Calculated properties

Lu3HgN (Pm-3m) / DFT-r2SCAN / solar energy absorption of an opaque layer 55 % / T_lum (film thickness 10 nm) 21 % / absorptive part ε2 of the interband dielectric function averaged from 800 to 2500 nm 14
hexagonal NbFrTe3 (P6_3mc, No. 186) / r2SCAN+rVV10 / solar energy absorption of an opaque layer 65 % / T_lum (film thickness 10 nm) 60 % / width of the energy range where the principal components of Re ε differ in sign 0.00 eV / absorptive part ε2 of the interband dielectric function averaged from 800 to 2500 nm 13
tetragonal SnCa2SrO (P4/mmm, No. 123) / DFT-r2SCAN / solar energy absorption of an opaque layer 65 % / T_lum (film thickness 10 nm) 43 % / width of the energy range where the principal components of Re ε differ in sign 0.00 eV / absorptive part ε2 of the interband dielectric function averaged from 800 to 2500 nm 7.0
tetragonal Sn2Sc2Ba2O (I4/mmm, No. 139) / DFT-r2SCAN / solar energy absorption of an opaque layer 58 % / T_lum (film thickness 10 nm) 37 % / width of the energy range where the principal components of Re ε differ in sign 0.00 eV / absorptive part ε2 of the interband dielectric function averaged from 800 to 2500 nm 16